Simulation summary

KInAs (potassium indium arsenide) in C2/m, on the lattice of RbInAs
functional: GGA-PBEsol
Debye temperature Θ_D from the average sound velocity: 176.6 K